Calculated properties

H2I2Ni [C2/m]
functional: r2SCAN+U+rVV10
sizes of spin moments (with spin-orbit coupling, Ni): 1.52 μB

PuRh2Si2 [I4/mmm]
functional: DFT-r2SCAN
sizes of spin moments (with spin-orbit coupling, Pu): 4.67 μB

Ag2PuRb2S4 [C2/m]
functional: r2SCAN+rVV10
sizes of spin moments (with spin-orbit coupling, Pu): 3.93 μB

CoO8Pu2Zn [Cmmm]
functional: r2SCAN+U
sizes of spin moments (with spin-orbit coupling, Co): 2.51 μB
sizes of spin moments (with spin-orbit coupling, Pu): 1.83 μB

Ba2O6PuSc [P-1]
functional: DFT-r2SCAN
sizes of spin moments (with spin-orbit coupling, Pu): 2.53 μB

RbNaReBr6 [P-31c]
functional: r2SCAN+rVV10
sizes of spin moments (with spin-orbit coupling, Re): 1.93 μB

AuCrI4 [C2/c]
functional: r2SCAN+U+rVV10
sizes of spin moments (with spin-orbit coupling, Cr): 3.25 μB
net spin moment (with spin-orbit coupling): 3.02 μB per formula unit

AcPuO5H [C2/c]
functional: DFT-r2SCAN
sizes of spin moments (with spin-orbit coupling, Pu): 1.77 μB